Computed values

We ran r2SCAN+rVV10 on a substitutional Bi impurity at the Si site (next to 3 Ge and 1 Sn) in Ge4 Si3 Sn5 (P3m1) (1 out of 9) (remark: doubtful: the moment doesn't fit the electron count, so bands are partly filled on this k-mesh) and found that its net spin magnetization integrated over the cell is 0.556 Bohr magnetons and its highest spin magnetic moment among all atomic sites is 0.059 Bohr magnetons.
When a neutral Al vacancy (site 3 of 4) in GaAlTeSe (P3m1) (48-atom cell) is calculated with rVV10 (remark: doubtful), the net spin magnetization integrated over the cell is 0.374 Bohr magnetons and the highest spin magnetic moment among all atomic sites is 0.026 Bohr magnetons.
When a substitutional Ga impurity at the Zn site in Au2 F8 Zn1 (P2₁/c) (1 out of 4) is calculated with PBEsol (remark: doubtful), the net spin magnetization integrated over the cell is 0.254 Bohr magnetons and the highest spin magnetic moment among all atomic sites is 0.023 Bohr magnetons.
When a substitutional Gd impurity at the W site in hexagonal tungsten disilicide (P6₂22) (1 out of 9) is calculated with mBEEF (remark: doubtful), the net spin magnetization integrated over the cell is 7.234 Bohr magnetons and the highest spin magnetic moment among all atomic sites is 6.898 Bohr magnetons.